Compound  Theory  Remark  Reaction threshold energy from thermochemistry at 0 K [eV]
electron-induced heterolytic cleavage CoOCl₂ → CoCl₂⁺ + O⁻ in the gas phase  ωB97M-V//ωB97X-D3(BJ)  not checked against measurements; unsure, as CCSD(T) disagrees  10.65
gas-phase dissociative ionization e⁻ + Ge(allyl)Cl3 → Ge(allyl)Cl2 + Cl⁺ + 2 e⁻  B2GP-PLYP-D3(BJ)//ωB97X-D3(BJ)  not checked against measurements  16.83
the gas-phase dissociative ionization e⁻ + ReO3(OMe) → ReO3 + OCH3⁺ (rearranged) + 2 e⁻  CCSD(T)//ωB97X-D3(BJ)  not checked against measurements; some of this molecule's thresholds have a large triples correction  11.34
dissociative electron attachment to gas-phase FeCl₂(CO) yielding FeCl(CO)⁻ + Cl  r²SCAN-D4//ωB97X-D3(BJ)  not checked against measurements  1.90
gas-phase dissociative electron attachment e⁻ + As(SiMe3)Cl2 → As(SiMe3)Cl + Cl⁻  B2GP-PLYP-D3(BJ)//ωB97X-D3(BJ)  not checked against measurements  -0.30
gas-phase dissociative electron attachment e⁻ + SiBr(OMe)3 → Si(OMe)3 + Br⁻  ωB97M-V//ωB97X-D3(BJ)  not checked against measurements  1.21
Cl⁻ production by DEA to gas-phase CuClBr with CuBr as the neutral fragment  PBE0-D3(BJ)//ωB97X-D3(BJ)  not checked against measurements; the double hybrid and the other functionals disagree  -0.77
I-atom loss on electron ionization of gaseous SnHI₂ (products: SnHI⁺ + I + 2 e⁻)  CCSD(T)//ωB97X-D3(BJ)  not checked against measurements  10.00